First-principles data

At the the study of adsorption in HSE06 (starting from r²SCAN's structures) level, the (0001) alpha-Ga$_{2}$O$_{3}$ surface shows an adsorption energy E$_{ads}$ of F at the HSE06 level of 1.64 eV.

At the the study of adsorption in HSE06 (starting from r²SCAN's structures) level, the (110) rock-salt CaO surface shows an adsorption energy E$_{ads}$ of F at the HSE06 level of 0.533 eV.

According to the study of adsorption in HSE06 (starting from r²SCAN's structures), the (110) ordered Ba$_{0.5}$Sr$_{0.5}$HfO$_{3}$ surface (space group Fm$\bar{3}$m, No. 225) has an adsorption energy E$_{ads}$ of F at the HSE06 level of 0.042 eV.

At the the study of adsorption in HSE06 (starting from r²SCAN's structures) level, the (001) Ca$_{2}$HfO$_{4}$ surface (space group Pbca, No. 61) shows an adsorption energy E$_{ads}$ of F at the HSE06 level of 0.61 eV.

At the the study of adsorption in HSE06 (starting from r²SCAN's structures) level, the (110) AlO$_{6}$Y$_{3}$ surface (space group Cmc2$_{1}$, No. 36) shows an adsorption energy E$_{ads}$ of F at the HSE06 level of 0.69 eV.

According to the study of adsorption in HSE06 (starting from r²SCAN's structures), the (001) surface of BaLa2ZnO5 (space group I4/mcm) has an adsorption energy E$_{ads}$ of F at the HSE06 level of -0.313 eV.